Calculated properties

Mn4Co8Ga3Al (R-3m) by r2SCAN → E<sub>f</sub> -0.26 eV/atom
La<sub>2</sub>RuPt<sub>3</sub>Ge<sub>4</sub> (P-4m2) by r2SCAN → bulk elastic modulus 143 GPa
SrPtSbO6 (P312) by r2SCAN → V<sub>zz</sub> at the Sr nucleus -5.76 ×10²¹ V/m², quadrupole asymmetry parameter for strontium 0.00, magnitude of the Sr quadrupole coupling constant 42.5 MHz, highest pure quadrupole resonance frequency of strontium 7.08 MHz, V<sub>zz</sub> at the Sb nucleus 6.61 ×10²¹ V/m², quadrupole asymmetry parameter for antimony 0.00
TmPtGa (Pnma) by r2SCAN → Tm 5d contribution to N(E<sub>F</sub>) in states per eV per Tm atom 0.50, Pt 5d contribution to N(E<sub>F</sub>) in states per eV per Pt atom 0.20, Ga 4s contribution to N(E<sub>F</sub>) in states per eV per Ga atom 0.042, Ga 4p contribution to N(E<sub>F</sub>) in states per eV per Ga atom 0.47